{"formula": "β-SiC", "case": "Co_C defect", "xc": "HSE06 + a hydrogenic model with r2SCAN's band mass", "remark": "less sure for a partly filled d or f shell; this method missed its lab check", "charge-state transition level (0/+1) referenced to the VBM [eV]": 2.19, "charge-state transition level (0/+1) under the CBM [eV]": 0.04}
{"formula": "InP", "case": "Si_i defect", "xc": "DD-RSH-CAM", "remark": "a lower state may be missing; a charge may not be stable; the guest may have taken a host atom's site; this method missed its lab check", "charge-state transition level (+2/+4) referenced to the VBM [eV]": 0.07, "charge-state transition level (+2/+4) under the CBM [eV]": 1.38}
{"formula": "beta-Si3N4", "sg": "P63/m", "case": "vacancy of N, on the N site with 3 Si neighbours at a mean 1.73 Å, net spin 1 μB at charge +2 and 0 μB at charge +1", "xc": "DD-r2SCAN", "remark": "one charge is never the lowest (negative U)", "charge-state transition level (+1/+2) referenced to the VBM [eV]": 0.74, "charge-state transition level (+1/+2) under the CBM [eV]": 6.21}
{"formula": "ScAl7N8", "sg": "Cm", "case": "Zr on Al's site, an ordered alloy, on the 2a site with 4 N neighbours at a mean 1.91 Å", "xc": "hybrid DFT (HSE06)", "remark": "less sure for a partly filled d or f shell; the host's gap may be too narrow; this method missed its lab check", "charge-state transition level (0/+1) referenced to the VBM [eV]": 4.29, "charge-state transition level (0/+1) under the CBM [eV]": 1.08, "charge-state transition level (-1/0) referenced to the VBM [eV]": 4.74, "charge-state transition level (-1/0) under the CBM [eV]": 0.63}
{"formula": "alpha-quartz SiO2", "sg": "P3221", "case": "As on O's site, net spin 1 μB at charge 0 and 0 μB at charge -1", "xc": "DFT (r2SCAN)", "remark": "a lower state was found; this method missed its lab check", "charge-state transition level (-1/0) referenced to the VBM [eV]": 4.28, "charge-state transition level (-1/0) under the CBM [eV]": 2.33}
{"formula": "Re on S's site in free-standing monolayer 2H-MoS2", "xc": "dielectric-dependent range-separated hybrid r2SCAN", "remark": "such values missed their lab check", "charge-state transition level (0/+1) referenced to the VBM [eV]": 0.42, "charge-state transition level (0/+1) under the CBM [eV]": 2.33, "position of the +1/0 defect transition level relative to E_vac [eV]": -6.24}
{"formula": "Si", "case": "(As_Si + V_Si) complex, M_tot = 0 μ_B at q = +1, M_tot = 1 μ_B at q = 0", "xc": "DD-r2SCAN", "charge-state transition level (0/+1) referenced to the VBM [eV]": 0.17, "charge-state transition level (0/+1) under the CBM [eV]": 0.98}
{"formula": "monoclinic InGaZnO4", "sg": "P2/m, no. 10", "case": "(Si_Ga + Zn_Ga) complex, ordered cation sublattice, most stable configuration taken separately for each charge state", "xc": "hybrid DFT (HSE06)", "remark": "not checked against measurements", "charge-state transition level (0/+1) referenced to the VBM [eV]": 0.33, "pressure coefficient of the (+1/0) transition level relative to the valence band maximum [meV/GPa]": -20, "pressure dependence of the (+1/0) level depth below EC, d(EC − ET)/dP [meV/GPa]": 43}
{"formula": "an adatom of O on free-standing monolayer MoSi2N4", "xc": "hybrid DFT (HSE06)", "remark": "an unsure charge correction; such values missed their lab check", "charge-state transition level (-2/-1) referenced to the VBM [eV]": 1.67, "charge-state transition level (-2/-1) under the CBM [eV]": 0.61, "position of the -1/-2 defect transition level relative to E_vac [eV]": -4.12}
{"formula": "tetragonal PbTiO3", "sg": "P4mm", "case": "As on Ti's site", "xc": "hybrid DFT (HSE06)", "remark": "the host's gap is unsure; this method missed its lab check", "charge-state transition level (-1/+1) referenced to the VBM [eV]": 1.86, "charge-state transition level (-1/+1) under the CBM [eV]": 1.29}
{"formula": "tetragonal GeSi3", "sg": "P-4m2, no. 115", "case": "Pt_Si defect, ordered alloy, 1c site with 4 Si nearest neighbors at an average distance of 2.36 Å", "xc": "hybrid DFT (HSE06)", "remark": "spin-orbit coupling matters here, and is left out; less sure for a partly filled d or f shell; this method missed its lab check", "charge-state transition level (0/+1) referenced to the VBM [eV]": 0.22, "charge-state transition level (0/+1) under the CBM [eV]": 0.71, "charge-state transition level (-1/0) referenced to the VBM [eV]": 0.68, "charge-state transition level (-1/0) under the CBM [eV]": 0.25}
{"formula": "cuprite Cu2O", "case": "Ga_Cu defect", "xc": "r2SCAN with HSE06 band edges", "remark": "spin-orbit coupling matters here, and is left out", "charge-state transition level (0/+1) referenced to the VBM [eV]": 0.89, "charge-state transition level (0/+1) under the CBM [eV]": 1.14}
{"formula": "monoclinic HfO2", "sg": "P21/c, no. 14", "case": "Mn_Hf defect, M_tot = 4 μ_B at q = -1, M_tot = 5 μ_B at q = -2", "xc": "DFT (r2SCAN)", "remark": "this method missed its lab check", "charge-state transition level (-2/-1) referenced to the VBM [eV]": 2.44, "charge-state transition level (-2/-1) under the CBM [eV]": 2.15}
{"formula": "zinc-blende SiGe", "case": "vanadium interstitial, chemically ordered alloy, total spin moment of 3 μ_B in the +2 charge state and 4 μ_B in the +1 charge state", "xc": "hybrid DFT (HSE06)", "charge-state transition level (+1/+2) referenced to the VBM [eV]": 0.41, "charge-state transition level (+1/+2) under the CBM [eV]": 0.68}
{"formula": "N on Te's site beside a vacancy of Te in the same plane in free-standing monolayer 2H-MoTe2", "xc": "hybrid DFT (HSE06)", "remark": "such values missed their lab check", "charge-state transition level (0/+1) referenced to the VBM [eV]": -0.04, "charge-state transition level (0/+1) under the CBM [eV]": 1.61, "position of the +1/0 defect transition level relative to E_vac [eV]": -5.26, "charge-state transition level (-1/0) referenced to the VBM [eV]": 0.69, "charge-state transition level (-1/0) under the CBM [eV]": 0.88, "position of the 0/-1 defect transition level relative to E_vac [eV]": -4.52}
{"formula": "C", "sg": "Fd-3m", "case": "Rh on C's site", "xc": "r2SCAN with HSE06 band edges", "remark": "less sure for a partly filled d or f shell; the host's gap may be too narrow", "charge-state transition level (0/+1) referenced to the VBM [eV]": 3.07, "charge-state transition level (0/+1) under the CBM [eV]": 2.23, "charge-state transition level (-1/0) referenced to the VBM [eV]": 4.34, "charge-state transition level (-1/0) under the CBM [eV]": 0.96}